Within HSE, a (010)-oriented surface of magnesium cadmium sulfide Mg5CdS6 (C2/m) (11.1 Å thick film) is found to have a mean distance to the nearest neighbour of 2.496 Å, a distance between the film's outermost nuclei of 9.509 Å and a shortest distance between two atoms of 2.438 Å.
Within GGA-PBEsol, the (100) surface of RhPd3 (I4/mmm) (3.9 Å film) is found to have a mean distance to the nearest neighbour of 2.614 Å, a distance between the film's outermost nuclei of 2.174 Å and a shortest distance between two atoms of 2.611 Å.